* bare Cu(111), O atom (in CO; bonded to C) of reacted COS (split into CO (on Cu) and S (on Cu)), coverage 1.14 per nm²: PBEsol ΔSCF on r²SCAN+rVV10 geometries (remark: its lab check passed, but had no case like this; other products may be lower) core-level O 1s binding energy (from the Fermi level, calibrated to one measured line) 531.49 eV
* gaseous AlBr2⁺, singlet, cation of: aluminium dibromide: ωB97X-D3(BJ) Al-Br distance (center to ligand) 2.139 Å, Br-Al-Br angle 180 degrees
* the gas-phase reaction Al(CH3)BrCl → Al(CH3)Cl + Br: optB88-vdW//PBE0-D3(BJ) (remark: not checked against measurements) reaction enthalpy at 298 K 405.8 kJ/mol
* silicon-doped GaAs (F-43m) with a dopant concentration of 6.9×10²⁰ atoms/cm³ (3.12% of the gallium replaced), periodic array of neutral dopants, at the undoped r2SCAN lattice: r2SCAN meta-GGA (remark: rough, as the carriers share unlike valleys) mean linear lattice strain if the cell were freed 0.107 %, linear lattice strain per dopant density 1.55 Å³
* wurtzite GaN with Gd on 8.33% of the cation sites, (0001) film at +3% biaxial strain, one quasi-random Ga44Gd4N48 cell: r²SCAN+rVV10 mean Born effective charge of Ga (perpendicular to c) 2.71 e, mean Born effective charge of Ga (along c) 2.80 e, mean Born effective charge of Gd (perpendicular to c) 3.12 e, mean Born effective charge of Gd (along c) 3.64 e, mean Born effective charge of N (perpendicular to c) -2.74 e, mean Born effective charge of N (along c) -2.87 e
* ZnO (zinc oxide), nearest-neighbor V_Zn–In_Zn pair, charge 0, spin 1/2, about C1 symmetry, nucleus: Zn with 4 O at 1.96 to 1.98 Å, 4.8 Å from the atom with the most spin: DD-PBE0 on HSE06 geometries (remark: the isotropic part lacks core polarization) isotropic ⁶⁷Zn hyperfine coupling a -1.68 MHz, axial ⁶⁷Zn hyperfine coupling b (A∥ = a + 2b) 0.33 MHz
* cassiterite (tin dioxide), H_i defect, charge +1: r2SCAN meta-GGA (remark: such values missed their lab check) initial-state O 1s binding-energy shift from the perfect crystal (mean over 2 atoms 3.5 Å from the defect's centre) 0.44 eV
* bilayer ZrSe2 (antiparallel, AbC AcB stacking), at +2% biaxial strain, sites lettered from the bottom, anions in capitals: HSE06 on r²SCAN+rVV10 geometries (remark: not checked against measurements) theoretical band gap 1.39 eV
* YAl3N4 (space group Cm, monoclinic), Ge_Y defect, an ordered alloy: r²SCAN with HSE06 band edges (remark: this method missed its lab check) highest stable charge 1 e, lowest stable charge 0.00 e
* amorphous In-Zn oxide (In:Zn = 1:3), O atom (bonded to 2 In and 2 Zn; 3.17 Å from the defect) at an O vacancy (charge +2; the missing O was bonded to 4 In; nearest metals In at 2.2 Å, In at 2.5 Å, In at 2.6 Å, In at 2.6 Å and Zn at 2.9 Å): r2SCAN meta-GGA (remark: such values missed their lab check; a learned potential made the glass) quadrupole coupling C_Q of ¹⁷O 2.39 MHz, field-gradient asymmetry η 0.51
* AlFI⁻ + I dissociation channel of electron attachment to an isolated AlFI2 molecule: CCSD(T)//ωB97X-D3(BJ) (remark: not checked against measurements) thermochemical threshold energy at 0 K 0.95 eV
* monoclinic arsenic triselenide (space group P21/c, monoclinic), Zn_i defect, with the pure elements as reservoirs: rev-vdW-DF2 with HSE06 band edges (remark: a lower state may be missing; not checked against measurements) formation energy with Fermi level in mid gap 0.13 eV, most stable charge with Fermi level in mid gap 2 e
* amorphous indium gallium oxide (1:1 In:Ga) with one O replaced by N, at an O site originally bonded to Ga at 1.89 Å, Ga at 1.92 Å, In at 2.16 Å, Ga at 2.20 Å: r2SCAN meta-GGA (remark: a learned potential made the glass; not checked against measurements, and a related check on crystals missed; a single hole may be bound too weakly; one site in one model) transition level below conduction band (0/-1) 0.82 eV, transition level above valence band (0/-1) 0.93 eV
* Ta in place of one Rh atom in the top plane of the Rh(100) surface: rev-vdW-DF2 height of Ta above the clean surface's top atoms 0.04 Å, displacement of Ta from the lattice site 0.04 Å, distance from Ta to the nearest Rh 2.64 Å, Bader charge of Ta 1.25 e, largest displacement of a host atom 0.04 Å
* α-cristobalite SiO2(101) with OSiMe3 and OH coverages of 2.4 and 2.4 nm⁻², C atom (in a molecule with no bond to the surface; bonded to O and 2 C; one of 2 alike) of intact adsorbed acetylacetone (enol), coverage 0.61 per nm²: PBEsol ΔSCF on r²SCAN+rVV10 geometries (remark: not checked against measurements; one of several forms of this termination; at best metastable, as a reacted form is lower) core-level C 1s binding-energy shift (relative to C bonded to O and 2 C in gaseous Hacac, 1.25, 1.43 and 1.50 Å from its heavy neighbours) -0.51 eV
* non-crystalline In–Ga–Zn oxide with [In]:[Ga]:[Zn] = 10:1:1, Ga atom (bonded to 5 O at 1.87 to 2.06 Å), defect-free, quenched sample 3: r2SCAN meta-GGA (remark: such values missed their lab check; a learned potential made the glass) quadrupole coupling C_Q of ⁷¹Ga 9.0 MHz, field-gradient asymmetry η 0.60